DFT results

H4MnO2Cl2 [C2/m] by LDA+U (remark: not the ground state) => net moment 0.56 μB/atom